TaHfBiO6 (P-31c)
functional: r2SCAN
remark: without LO-TO splitting
ω_max(Γ): 730 cm-1